DFT results

| Crystal | System | Method | Remark | log10 of the net turnover frequency in s⁻¹ at 150 °C, neglecting competing reactions | log10 of the net turnover frequency in s⁻¹ at 250 °C, neglecting competing reactions | log10 of the net turnover frequency in s⁻¹ at 350 °C, neglecting competing reactions |
|---|---|---|---|---|---|---|
| amorphous Si3N4 film surface with NH2 and NH site densities of 4.3 and 4.3 nm⁻², respectively | reaction [C4H8O]* + Ru(dmbd)(CO)3 → [C4H8O]Ru(dmbd)(CO)2* + CO (Ru(dmbd)(CO)3 = tricarbonyl(2,3-dimethylbutadiene)ruthenium) at a full inhibitor layer of butanal (bound by butanal → C4H8O*; 0.9 per nm²), 1.16 nm² supercell, gas pressure 10 Pa | transition-state theory on HSE06-D3(BJ)//r2SCAN+rVV10 | not checked against measurements; a spectator ligand has slipped on or left its metal; its edge-sharing tetrahedra may be unusually reactive; no saddle was found; one patch of a glass that a learned potential made; the products lie above the transition state; the slab has a lower form; with estimated vibrations | -21.4 | -17.2 | -14.4 |